First-principles data

## NbPb2ScO6 (Amm2), (001) biaxial strain, ε = -0.5%
PET-OMAD-S (machine-learned potential) results
energy relative to the unstrained structure: 0.497 meV per atom
mean biaxial stress (tension positive): -1.182 GPa

## NbLuSi2 (Pmc2_1), fixed ScNbSi2 cell
GGA-PBE results
mean distance to the closest neighbouring atom: 2.534 Å
avg. NN distance at the Lu site (7 neighbors): 2.727 Å